tetragonal AlCd₂O₄ (I4/mmm) by r²SCAN -> density of states within about 0.2 eV of the Fermi energy 0.903 states/eV per atom
chalcopyrite-type zinc tin antimonide, +3% [100] uniaxial strain by HSE06 -> calculated band gap 0.4 eV; vs experiment: unstrained ZnSnSb2 (chalcopyrite, I-42d): band gap = 0.4 eV
tetragonal NiCuCo₄W₂ (P4/nmm) by PBEsol -> heat of formation 0.0 eV atom⁻¹
tetragonal Ag₃Pt (I4/mmm) by PET-OMat-S (machine-learned potential) (remark: without LO-TO splitting) -> highest phonon wavenumber at q = 0 (without LO–TO splitting) 172 1/cm